Calculated properties

trigonal Ga2Ni2Ge (P-3m1)
functional: DFT-PBEsol
ρ(300 K): 10.7 μΩ-cm

stannite CdCu2SiTe4 (I-42m), temperature: 600, doping: 20
functional: scattering in proportion to the density of states in r²SCAN
Seebeck coefficient at 600 K and an electron concentration of 10²⁰ cm⁻³ with a scattering rate proportional to the density of states: -61 μV K⁻¹
thermopower at p = 10²⁰ cm⁻³ and T = 600 K with a scattering rate proportional to the density of states: 188 μV K⁻¹

trigonal SrO2H2 (P-3m1)
functional: r²SCAN+rVV10
crystal density: 3.25 g cm⁻³
decomposition energy (negative if stable): 23 meV atom⁻¹
E_coh: 4.44 eV atom⁻¹

trigonal Ge5Te2I2 (P-3m1)
functional: r²SCAN+rVV10
average volume per atom: 30.6 Å3/atom

cubic Cr3TaH8 (Pm-3m)
functional: DFT (r2SCAN)
calculated bandgap: 0.00 eV

CsNaPdSb2 (Cmcm)
functional: hybrid DFT (HSE06)
calculated bandgap: 1.06 eV

tetragonal SnZn2Se4 (I-4)
functional: perturbation theory for the dielectric response (r²SCAN)
high-frequency relative permittivity used in polaron modelling: 7.27

rhombohedral K4TeS2 (R-3m)
functional: hybrid DFT (HSE06)
calculated smallest direct gap: 2.42 eV